At the transition-state theory on r²SCAN+rVV10 level, the reaction Nb-O + H2O → Nb-OH + H-O of one molecule with one Nb-O bond in Nb<sub>2</sub>O<sub>5</sub> glass (at one 1.86 Å bond picked for a low transition state and for a low product, with the attacked Nb bonded to 5 O, and the leaving O to 2 Nb at an angle of 110° to the bond) (remark: not checked against measurements; a learned potential made the glass; other bonds change too; may be several orders of magnitude too high; the search is unsure in glasses with a metal; the attacked bond doesn't fully break; counted from a lower form of the glass; no tunnelling or back reaction) shows a common logarithm of the rate per bond in s⁻¹ at sorption equilibrium with 1 bar of gas at 25 °C of 2.3.
According to RPBE//rev-vdW-DF2, the reaction NiH(tmeda)Cl* → Ni(tmeda)Cl* + H* on Al/Ni-terminated NiAl(110) (tmeda: tetramethylethylenediamine) (remark: this method puts whole depositions too far uphill) has an energy change of the surface reaction, each species adsorbed on its own of 0.24 eV.
At the B2GP-PLYP-D3(BJ)//ωB97X-D3(BJ) level, gaseous HfF2(OH)2 (name: difluorodihydroxohafnium) (remark: not checked against measurements; the ion is at best metastable) shows a first VDE of the corresponding monoanion of 1.59 eV.
At the PBEsol (partly with r²SCAN force constants) + T-matrix and Boltzmann transport level, C-site P in 4H-SiC (4H polytype, quasi-cubic (k) C site, charge +1, no free-carrier scattering, 1e20 defects/cm³) (remark: the same calculation in r2SCAN missed its lab check on dopants that give free carriers; the defect's scattering is probably a little low) shows an avg. phonon-defect relaxation rate 1/τ<sub>def</sub> (f = 2 THz) of 0.072 ns⁻¹, an avg. phonon-defect relaxation rate 1/τ<sub>def</sub> (f = 3 THz) of 0.43 ns⁻¹, an avg. phonon-defect relaxation rate 1/τ<sub>def</sub> (f = 4 THz) of 1.9 ns⁻¹, an avg. phonon-defect relaxation rate 1/τ<sub>def</sub> (f = 6 THz) of 53 ns⁻¹, an avg. phonon-defect relaxation rate 1/τ<sub>def</sub> (f = 8 THz) of 110 ns⁻¹ and an avg. phonon-defect relaxation rate 1/τ<sub>def</sub> (f = 12 THz) of 61 ns⁻¹.
At the CCSD(T)//ωB97X-D3(BJ) level, the gas-phase dissociation BHI → BI + H (remark: not checked against measurements) shows a D_0 of 2.80 eV.
At the harmonic transition-state theory on rev-vdW-DF2 level, the reaction Co(NO)* → Co* + NO* on Si-terminated CoSi2(111) (remark: this method missed its lab check on barriers; an earlier saddle may be higher) shows a log10 k<sub>f</sub>(200 °C) in s⁻¹ of -3.9, a log10 k<sub>f</sub>(300 °C) in s⁻¹ of -1.1, a log10 k<sub>f</sub>(400 °C) in s⁻¹ of 0.8 and a log10 k<sub>b</sub> (s⁻¹ per site, unit coverages) at 300 °C of 9.2.
At the r²SCAN+rVV10 + harmonic transition-state theory on rescaled r²SCAN geometries and vibrations level, N<sub>i</sub> migration in Zr (space group P6<sub>3</sub>/mmc, No. 194) (in the slowest direction, nearly isotropic) (remark: the same calculation in r2SCAN missed its lab check on diffusivities) shows a log10 diffusivity (m²/s, T = 100 °C) of -39.8, a log10 diffusivity (m²/s, T = 400 °C) of -24.7, a log10 diffusivity (m²/s, T = 800 °C) of -17.7, an apparent activation energy of the diffusion coefficient at 400 °C of 2.50 eV and a common logarithm of the diffusion frequency factor D₀ in m²/s at 400 °C of -6.0.
According to HSE06-D3(BJ)//r²SCAN+rVV10, the reaction Hf-O-H* + TiCl4 → Hf-O-TiCl3* + HCl (next cycle's ligand exchange; following O-H* + HfCl4 → O-HfCl3* + HCl and then O-HfCl3* + H2O → O-HfCl2(OH)* + HCl and then O-HfCl2(OH)* + H2O → O-HfCl(OH)2* + HCl and then O-HfCl(OH)2* + H2O → O-Hf(OH)3* + HCl; the grafted Hf is bonded to one O and one OH of the surface) on α-cristobalite SiO<sub>2</sub>(101) with 4.9 single Si-OH groups per nm² (1.63 nm² cell) (remark: not checked against measurements) has a ΔE<sub>rxn</sub> from the separated reactants to the separated products, at the most favourable site found of -0.54 eV.
At the RPBE level, a single copper adatom on copper (111) with manganese on a quarter of the top-layer lattice sites (remark: the same calculation in r2SCAN+rVV10 missed its lab check on metal adatoms; the added element's arrangement is assumed) shows an atomic adsorption energy with respect to the isolated atom (negative means binding) of -2.427 eV.
At the LAK + Boltzmann transport with a constant mean free path level, K<sub>2</sub>SrIn<sub>7</sub> (space group Cmcm, No. 63) (r2SCAN structure, axes a < b < c) (remark: the same calculation in r2SCAN missed its lab check) shows an ordinary low-field Hall coefficient R<sub>H</sub> for B ∥ a at 295 K (negative for electrons) of -6.98 ×10⁻¹⁰ m³/C, an ordinary Hall coefficient for B ∥ b and ω<sub>cτ</sub> ≪ 1 at 295 K (R<sub>H</sub> < 0 for electrons) of 12.8 ×10⁻¹⁰ m³/C, a low-field ordinary R<sub>H</sub> (295 K, H ∥ c) of 13.0 ×10⁻¹⁰ m³/C and a directionally averaged low-field Hall coefficient R<sub>0</sub> at T = 295 K of 6.27 ×10⁻¹⁰ m³/C.
At the harmonic transition-state theory on optB88-vdW//rev-vdW-DF2 level, Ti(CH<sub>2</sub>)Cl<sub>3</sub>* decomposition to TiCl<sub>3</sub>* + CH<sub>2</sub>* on an Al-terminated γ-TiAl(110) slab (remark: the same calculation in rev-vdW-DF2 missed its lab check on barriers; the saddle has no imaginary mode on a rigid slab) shows a log10 k<sub>f</sub>(200 °C) in s⁻¹ of 10.4, a log10 k<sub>f</sub>(300 °C) in s⁻¹ of 10.9, a log10 k<sub>f</sub>(400 °C) in s⁻¹ of 11.2 and a log10 k<sub>b</sub> (s⁻¹ per site, unit coverages) at 300 °C of 8.4.
At the r²SCAN on HSE06 geometries level, H in an interstitial position neighboring an O-site vacancy in monoclinic ZrO<sub>2</sub> (space group P2<sub>1</sub>/c, No. 14) (charge -2, spin 1/2, on the O site with 4 Zr at a mean 2.21 Å, about C1 symmetry, nucleus: Zr with 1 H at 1.98 Å and 6 O at 2.12 to 2.31 Å, 3.28 Å from the atom with the most spin) (remark: hardly checked against measurements for such a metal; the orbital term is left out, and may be large; the isotropic part lacks core polarization; in a test radical the isotropic part was over 25% off the all-electron value) shows an anisotropic component (A∥ − A<sub>iso</sub>)/2 of the ⁹¹Zr hyperfine tensor of -5.35 MHz.